With GGA-PBE, we obtain for Ca2SO (P4/mmm) a volume per atom of 19 Å3/atom. Calculations on KCdP (P4/nmm) with HSE yield a calculated smallest direct gap of 1.323 eV. With GGA-PBEsol, we obtain for ZrNbC (R3m) (remark: without LO-TO splitting) a highest Γ-point phonon frequency of 623 cm^-1. Calculations on zinc-blende AlAs (F-43m) (at 2 GPa) with r²SCAN yield a directionally averaged hole effective mass (harmonic mean) of 0.275 m0. With GGA-PBEsol, we obtain for 2H-zinc monosulfide a calculated smallest direct gap of 2.163 eV. As measured, it has a band gap of 3.91 eV (2H, 2 K, gap at Gamma). Calculations on LaZn3 (Pm-3m) with rev-vdW-DF2 yield an electronic density of states near the Fermi level (within about 0.2 eV) of 0.994 states/eV per atom. Calculations on indium pyrosilicate (C2/m) with GGA-PBEsol yield a bulk modulus K of 162 GPa. With WC, we obtain for rocksalt sodium bromide (Fm-3m) (-1.5% (110) biaxial strain, out-of-plane dimension fixed) an electron band mass of 0.31 m0.